Simulation summary

L12 TiPd3 (space group Pm-3m), Li_Ti center, substituted fraction x = 1/8 by LAK (remark: doubtful: the average over energy may be far from the value at the Fermi level itself, and can even change the other way) → mean density of states in a window of roughly ±0.4 eV centred on EF 0.330 states/eV per atom
Mg14InSn (space group P4/mmm), neutral Mg vacancy (site 1 of 5), 32-atom cell, from the pure elements by WC (remark: doubtful: it includes the strain energy of another functional's geometry) → formation enthalpy 0.79 eV
Mg3IrCu2(10-10) surface (space group P-3m1), film 11.4 angstroms in thickness by DFT (r2SCAN) → vacuum work function 3.79 eV
SnGeS3 (space group P21/c), 2D sheet, number of layers: 2 by DFT (LDA) → hole eff. mass (directional harmonic avg.) 0.754 m₀
InGa7As8 (space group Pm), V_As^0 center (site 8 of 8), 32-atom host supercell by vdW-DF-cx → calculated energy separation between the highest filled and lowest empty states 0.000 eV
LiCaAs, film, in (001) orientation,, thickness ≈ 8 Å by DFT-PBEsol → lattice parameter along the a axis 4.271 Å, lattice parameter b 7.156 Å, avg. NN distance rNN 2.641 Å, out-of-plane distance between the outermost atoms 6.602 Å
Mg5Ag4Cu (space group P4/mmm), In_Ag center (8-fold site), substituted fraction x = 1/16 by DFT-PBEsol → mean density of states in a window of roughly ±0.4 eV centred on EF 0.282 states/eV per atom
Co3PdNi (space group Cmcm) by DFT (r2SCAN) → formation energy 0.03 eV atom⁻¹
Lu2Ni2Sn (space group P4/mbm) by DFT-PBEsol → formation energy -0.62 eV atom⁻¹
Cs5AuAs2 (space group R-3m), (11-20) surface, 15.3 Å film by vdW-DF3-opt2 → vacuum work function 2.39 eV
BaYZn2Ge2 (space group P63/mmc), H_i^0 center, pure-element reservoirs, 36-atom supercell by DFT (r2SCAN) → formation enthalpy -0.75 eV
L12 Pt3Al by DFT (r2SCAN) → lattice parameter along the a axis 3.889 Å, density 17.28 g/cm^3, avg. NN distance rNN 2.750 Å, minimum interatomic distance 2.750 Å; vs expt.: a = 3.877 Å (L1_2); Pt3Al (phase not stated): density 17.453 g/cm³ (X-ray)
NaH3N2C2O3 (space group P21/m), P_O center (site 1 of 3), substituted fraction x = 1/12 by hybrid DFT (HSE06) → calculated largest Eg near the Fermi energy 1.755 eV, calculated energy separation between the highest filled and lowest empty states 1.755 eV, total magnetization of the cell 1 Bohr magnetons, largest atomic spin magnetic moment 0.251 Bohr magnetons
Sc2SeS (space group R3m) by DFT (r2SCAN) → mean density of states in a window of roughly ±0.2 eV centred on EF 0.201 states/eV per atom, average vF 2.624 10⁵ m/s
RuNiCu2(11-20) surface (space group R3m), film 3.9 angstroms in thickness by hybrid DFT (HSE06) (remark: doubtful: the cells may be in different spin or electronic states, so their differences needn't come from the stated change) → mean density of states in a window of roughly ±0.2 eV centred on EF 0.266 states/eV per atom
SrAg8Ga4 (space group C2/m) by r2SCAN+SOC → mean density of states in a window of roughly ±0.4 eV centred on EF 0.290 states/eV per atom
Cu2ZnSnS4 (space group I-42m), Fe_Zn center, substituted fraction x = 1/4 by DFT-PBEsol → substitutional energy 1.00 eV
TiNbMoAl5 (space group P4/mmm), Al_Mo^0 center, 32-atom host supercell by rev-vdW-DF2 → mean density of states in a window of roughly ±0.4 eV centred on EF 0.529 states/eV per atom
K3Na2I5 (space group Immm) by HSE12s → calculated band gap 4.68 eV
Hf3Zr3Ti2N8 (space group Cm), N_i^0 center, 48-atom host supercell by DFT (r2SCAN) → maximum atomic displacement in the host lattice 0.677 Å
Ag4Al5(001) surface (space group P-1), film 13.5 angstroms in thickness by DFT-PBEsol → calculated band gap 0.00 eV
Ta2NbW5(100) surface (space group I4/mmm), film 9.0 angstroms in thickness by hybrid DFT (HSE06) → vacuum work function 4.82 eV
Ba5Ge2Bi (space group I4/mcm), V_Ba^0 center (14-fold site), pure-element reservoirs, 32-atom supercell by DFT-PBEsol → formation enthalpy 0.76 eV
Ti3CrN4 (space group Pmmm), H_i^0 center, 32-atom host supercell by DFT-PBEsol (remark: doubtful) → total magnetization of the cell 7.811 Bohr magnetons
Mg7Zn (space group P-6m2), neutral Mg-on-Zn antisite, 48-atom cell by rVV10 (remark: doubtful) → mean density of states in a window of roughly ±0.4 eV centred on EF 0.343 states/eV per atom
Be3ZnO4 (space group I-42m) by DFT-PBEsol → calculated direct band gap 4.385 eV
Mg2YAg (space group Cmcm), Ti_Y center, substituted fraction x = 1/8 by DFT (r2SCAN) → substitutional energy 1.66 eV
Mg4Ag3Sn(11-20) surface (space group R-3m), film 7.1 angstroms in thickness by DFT (r2SCAN) → avg. NN distance rNN 2.852 Å, distance between the top and bottom atomic planes of the slab 5.313 Å, minimum interatomic distance 2.774 Å
Y2RhAl4Ge2(100) surface (space group I4/mmm), film 4.2 angstroms in thickness by hybrid DFT (HSE06) → calculated band gap 0.00 eV
InSb3S6 (space group P21/m), 2D sheet, number of layers: 2 by r2SCAN+D3(BJ) (remark: doubtful: the cells may differ in a second way, such as a distortion that only some of them made, so their differences needn't come from the stated change) → EA 4.54 eV
MnP-type IrSi (space group Pnma), (110) surface, 9.8 Å film by DFT (LDA) → mean density of states in a window of roughly ±0.2 eV centred on EF 0.397 states/eV per atom
Ba4AsBr5 (space group Immm), (100) surface, 4.9 Å film by vdW-DF3-opt1 → EA 2.31 eV